Simulation summary

cotunnite-type PbF2, (001) surface plane, d_slab = 3.8 Å by DFT (r2SCAN) -> electron affinity 1.89 eV